Simulation summary

monoclinic hafnium dioxide (space group P21/c), W_Hf–H_i complex, charge 0, spin 1/2, about C1 symmetry, nucleus: O with 1 H at 2.07 Å, 3 Hf at 2.09 to 2.26 Å and 1 W at 2.13 Å, 2.13 Å from the atom with the most spin
functional: r²SCAN on HSE06 geometries
¹⁷O C_Q: -2.57 MHz
net unpaired spin inside the atomic Voronoi polyhedron: 0.027 electrons

alpha-aluminium oxide, Zn_Al–H_i complex, charge +2, spin 1, about C1 symmetry, nucleus: O with 4 Al at 1.87 to 2.02 Å, 2.49 Å from the atom with the most spin
functional: r²SCAN on HSE06 geometries
¹⁷O C_Q: -1.06 MHz
net unpaired spin inside the atomic Voronoi polyhedron: 0.146 electrons

HfZrO4 (space group Pc), Sc on Hf's site, polar orthorhombic phase, Hf and Zr in alternate (001) planes, charge 0, spin 1/2, about C1 symmetry, nucleus: O with 1 Sc at 2.16 Å, 1 Hf at 2.25 Å and 1 Zr at 2.27 Å, with the most spin
functional: r²SCAN on HSE06 geometries
remark: a lower, rearranged state exists
¹⁷O C_Q: -12.0 MHz
net unpaired spin inside the atomic Voronoi polyhedron: 0.718 electrons

HfSiO4 (space group I41/amd), F on O's site next to F on O's site, charge +1, spin 1/2, about C2 symmetry, nucleus: O with 1 Si at 1.63 Å and 2 Hf at 2.13 to 2.31 Å, 3.22 Å from the atom with the most spin, mean of 2 alike
functional: PBEsol on HSE06 geometries
remark: this charge is never the stable one; the sign means little, as η is near 1
¹⁷O C_Q: -2.75 MHz